Ti4RuFe3 [I4/mmm] by vdW-DF3-opt1 => calculated band gap E_g 0.00 eV
F11 O5 Sb7 [C2], at 7.5 GPa by PET-OMAD-S (machine-learned potential) => volume per atom 12.8 Å3/atom